First-principles data

OH-terminated α-cristobalite SiO2(101) with 4.9 single Si-OH groups per nm², band of the antisymmetric C-H stretch of CH3 bonded to N (the lower in wavenumber of 2 such; one mode per cell) at the reacting site after the step O-HfCl3* + MeNH2 → O-HfCl2(NHMe)* + HCl (earlier: HfCl4 binds at O-H and loses Cl as HCl), 1.6 nm² cell; PBEsol (remark: another conformer than in r2SCAN+rVV10; the product may have lower forms); average length of the stretching bonds: 1.105 Å